DFT results

formula; system; functional; remark; result
bare α-Al2O3(0001); ordered monolayer of the carboxylic acid C19H38O2 (R-COOH → RCOO* + H*, R = octadecyl, H* on a surface anion), 5.11 molecules per nm², 1 per cell; optB88-vdW on rev-vdW-DF2 geometries; not checked against measurements; grafting energy per molecule from the vapour onto the ungrafted surface (favourable when negative) -4.27 eV
low-density amorphous InGaZnO4 (4.75 g/cm³); "Zn atom (bonded to 3 O; to 4 O without the defect; 2.41 Å from the defect) at an O vacancy (charge 0; the missing O was bonded to 1 In, 1 Ga and 1 Zn; nearest metals In at 1.7 Å, Ga at 1.7 Å, Zn at 2.4 Å, Ga at 3.0 Å and Zn at 3.7 Å)"; r²SCAN; "such values missed their lab check; a learned potential made the glass"; "zinc-67 quadrupolar coupling C_Q 48.3 MHz; electric-field-gradient (EFG) asymmetry η 0.35"
OH-terminated α-cristobalite SiO2(101) bearing 4.9 single Si–OH groups per square nanometer; "N atom (in C8H19MoN2O; bonded to C and Mo; accepting an H bond from O) of the adsorbed product of the step O-Mo(NtBu)2(NMe2)* + H2O → O-Mo(NtBu)2(OH)* + HNMe2 (earlier: Mo(NtBu)2(NMe2)2 binds at O-H and loses NMe2 as HNMe2), coverage 0.61 per nm²"; r2SCAN ΔSCF on r2SCAN+rVV10 geometries; "not checked against measurements; the product may have lower forms"; "core-level N 1s binding-energy shift (relative to N bonded to C and Mo in gaseous Mo(NtBu)2(NMe2)2) 0.86 eV; initial-state part of the N 1s shift (relative to N bonded to C and Mo in gaseous Mo(NtBu)2(NMe2)2) 1.22 eV; final-state (screening) part of the N 1s shift (relative to N bonded to C and Mo in gaseous Mo(NtBu)2(NMe2)2) -0.36 eV"
tetragonal BaTiO3(001) film (space group P4mm) between two short-circuited SrO-terminated SrRuO3(001) electrodes; 21 cation planes thick, ending in TiO2, cubic perovskite SrRuO3 strained to fit the film, abrupt single-domain model; r2SCAN+rVV10; "this method missed its lab check; includes any change in the interface's bonding"; "switching-induced shift of the electron injection barrier (P away from minus toward the electrode) 0.86 eV; ferroelectric modulation of the electron barrier height after scaling to a thick film (polarisation away from minus towards the electrode) 1.23 eV; effective screening length λ_eff 0.159 Å"
ferroelectric LiTaO3; point defect Cl_i; r2SCAN with HSE06 band edges; "a lower state may be missing; a charge may not be stable; the host's gap is unsure; the guest may have taken a host atom's site"; "(3+/2+) thermodynamic transition level above the valence band edge 1.88 eV; (3+/2+) thermodynamic transition level below the conduction band edge 3.56 eV; (2+/1+) thermodynamic transition level above the valence band edge 1.92 eV; (2+/1+) thermodynamic transition level below the conduction band edge 3.52 eV"
Rh(CH3NC(CH2)NCH3) adsorbed on Si-terminated MnP-type RhSi(011) (axes b < a < c); -; rev-vdW-DF2; -; "minimum bond length from adsorbed-species rhodium to surface silicon 2.24 Å; shortest Rh(adsorbate)–Rh(surface) bond length 2.70 Å; minimum bond length from adsorbed-species carbon to surface silicon 1.98 Å; minimum bond length from adsorbed-species nitrogen to surface silicon 1.79 Å; C-C bond length of the adsorbed species 1.49 Å; largest C-N bond length inside the adsorbate 1.47 Å"
aqueous [TiF3(H2O)3]⁺; distorted octahedral, singlet; B3LYP-D4/C-PCM with no outer waters; -; "r(O–H) for the most positive H 0.973 Å; ZPVE 212.3 kJ mol⁻¹; number of atoms coordinated to Ti 6"
AlMe2(OiPr) adsorbed on bare MgO(100); coverage 0.71 per nm², intact; r2SCAN+rVV10; -; "q_ads (Bader, net) -0.08 e; vacuum level shift ΔE_vac due to adsorption 0.24 eV"